Compound; Symmetry; Method; Formation energy [eV per atom]
monoclinic Na2LaBiTe4; P2/m; DFT-LDA; -0.93